- (100)-oriented TiN with 1.4 × 10¹⁴ oxygen atoms/cm² added to its bare surface, recoil ejection of TiO from the surface, kick along the outward normal to the group TiO as a whole, which has 5 Ti-N bonds to the surface and whose Ti lies 1.66 Å below the highest atom, 0.71 nm² cell at 0 K, one trajectory after a recoil of 7.891 eV: r2SCAN molecular dynamics upward displacement of the TiO after 10.48 fs 0.500 Å, upward displacement of the TiO after 22.87 fs 1.02 Å, upward displacement of the TiO after 38.42 fs 1.55 Å, upward displacement of the TiO after 58.07 fs 2.03 Å, upward displacement of the TiO after 86.14 fs 2.54 Å, upward displacement of the TiO after 119.82 fs 3.01 Å